With HSE06 (partly with r2SCAN force constants) + T-matrix and Boltzmann transport, we obtain for a N-on-O substitution (NO) in sapphire (Al2O3) (defect conc. 1E20/cm³, zero charge, 1 unpaired e⁻, directional avg.) (remark: the same calculation in r2SCAN missed its lab check; leaves out scattering by the defect's spin or reorientation) a reduction of the lattice thermal conductivity at 300 K of 2.6 % and an added thermal resistivity at 300 K of 0.73 m K/kW.

Calculations on O_i defect in amorphous In-Ga oxide, cation ratio In:Ga = 1:5 (at a site where it rests at charge 0 as a peroxide ion, with O bonded to Ga at 1.88 Å, Ga at 1.96 Å, and O bonded to Ga at 1.87 Å, Fermi level at the conduction band minimum, against ½O2) with HSE06 (remark: a learned potential made the glass; not checked against measurements, and a related check on crystals missed; a single hole may be bound too weakly; one site in one model) yield a formation energy (charge -1) of 0.43 eV.

Calculations on a Ga atom (in C6H19GaHfN3O2; bonded to 2 O, and to 2 O of the surface) of the adsorbed product of the step Ga-O-H* + Hf(NMe2)4 → Ga-O-Hf(NMe2)3* + HNMe2 (earlier: GaMe3 binds at O-H and loses Me as CH4, then H2O replaces the grafted group's Me with OH, releasing CH4 (twice)) on α-cristobalite SiO2(101) with 4.9 single silanols per nm² (coverage 0.61 per nm²) with r2SCAN ΔSCF on r2SCAN+rVV10 geometries (remark: not checked against measurements; the product may have lower forms) yield a core-level Ga 2p3/2 binding-energy shift (relative to Ga bonded to 3 C in gaseous GaMe3) of 0.57 eV, an initial-state part of the Ga 2p3/2 shift (relative to Ga bonded to 3 C in gaseous GaMe3) of 0.72 eV and a final-state (screening) part of the Ga 2p3/2 shift (relative to Ga bonded to 3 C in gaseous GaMe3) of -0.15 eV.

Calculations on gaseous LaBr2(NH2) (name: amidodibromolanthanum) with ωB97M-V without VV10//ωB97X-D3(BJ) yield a dipole moment of 2.97 D.